BiCoPa2O8 (I-4, tetragonal) / r²SCAN+U / average Bader charge of Bi: 2.07 e / average Bader charge of Co: 1.71 e / average Bader charge of Pa: 3.01 e / average Bader charge of O: -1.23 e
Sr2Mg2Ag15 (R-3m, rhombohedral) / r2SCAN / average Bader charge of Sr: 1.42 e / average Bader charge of Mg: 1.36 e / average Bader charge of Ag: -0.37 e
BiZnF6 (P-31c, trigonal) / r2SCAN / average Bader charge of Bi: 2.57 e / average Bader charge of Zn: 1.59 e / average Bader charge of F: -0.69 e
CsPuTe2 (R-3m, rhombohedral) / r²SCAN+rVV10 / average Bader charge of Cs: 0.76 e / average Bader charge of Pu: 1.63 e / average Bader charge of Te: -1.19 e
Ca2Pt2Ge (C2/c, monoclinic) / r2SCAN / average Bader charge of Ca: 1.40 e / average Bader charge of Pt: -1.31 e / average Bader charge of Ge: -0.17 e
NiSc2TiO6 (R3, rhombohedral) / r²SCAN+U / average Bader charge of Ni: 1.34 e / average Bader charge of Sc: 2.11 e / average Bader charge of Ti: 2.36 e / average Bader charge of O: -1.32 e
Hf2TiNi3 (Pmmn, orthorhombic) / r2SCAN / average Bader charge of Hf: 1.51 e / average Bader charge of Ti: 1.35 e / average Bader charge of Ni: -1.45 e
NiCoAs2S2 (P21, monoclinic) / r2SCAN / average Bader charge of Ni: 0.42 e / average Bader charge of Co: 0.44 e / average Bader charge of As: 0.22 e / average Bader charge of S: -0.65 e